DFT results

Calculations on In3PAsBi (Imm2) with DFT (r2SCAN) yield a density of 5.971 g cm⁻³, a nearest-neighbor distance averaged over all atoms of 2.671 angstrom, a cell length a of 4.418 angstrom, a b-axis lattice constant of 4.419 angstrom, a unit-cell parameter c of 18.78 angstrom and an average nearest-neighbor distance at the 4-coordinate Bi site of 2.854 angstrom. With DFT (r2SCAN), we obtain for the Ti-Cu-Zn compound Ti2CuZn (Cmmm) a net magnetization of 0.43 Bohr magnetons per atom. Calculations on titanium niobium silicide (Ti3NbSi2) (Cmmm) with SevenNet-l3i5 (machine-learned potential) (remark: without LO-TO splitting) yield a highest-frequency Γ mode without LO–TO splitting of 314 1/cm. With hybrid DFT (HSE06), we obtain for Y2Ru2Zn (Immm) (+1.2% shear strain between [010] and [100]) a mean density of states in a window of roughly ±0.2 eV centred on E_F of 0.454 states/eV per atom, an E(ε) − E(0) of 0.390 meV/atom and a shear stress of 0.524 GPa. Calculations on francium zinc fluoride (Fr2ZnF5) (P4/mmm) with PET-MAD-S 1.6 (machine-learned potential) (remark: without LO-TO splitting) yield a highest-frequency Γ mode without LO–TO splitting of 365 1/cm. With DFT (PBEsol), we obtain for InSi3C3N (Pm) an E_form of -0.20 eV/atom. Calculations on cesium potassium silver antimonide (Cs3K2AgSb2) (R-3m) (-3% biaxial strain in the (0001) plane) with r2SCAN+SOC yield an E(ε) − E(0) of 9.912 meV/atom and an average in-plane stress (tensile positive) of -1.347 GPa. With PET-OMat-S (machine-learned potential), we obtain for the Mn-Fe-Pt compound Mn2FePt9 (P-3m1) (remark: without LO-TO splitting) a highest-frequency Γ mode without LO–TO splitting of 199 1/cm. With DFT (LDA), we obtain for VMoSi2Ge2 (Cm) (remark: doubtful: it includes the strain energy of another functional's geometry) an E_form of -0.36 eV/atom. With DFT (PBEsol), we obtain for Ti6AgTe2 (P-62m) (remark: doubtful: the average over energy may be far from the value at the Fermi level itself, and can even change the other way) a mean density of states in a window of roughly ±0.2 eV centred on E_F of 0.835 states/eV per atom. With DFT (PBEsol), we obtain for Ca2Pd4SiGeP2 (Amm2) an incompressibility of 117 GPa. Calculations on BaMnPF (P4/nmm) with DFT (r2SCAN) yield a mean density of states in a window of roughly ±0.2 eV centred on E_F of 0.319 states/eV per atom, a DOS spin polarization near E_F of -50.92 % and a highest spin moment of any atom of 4.306 μB.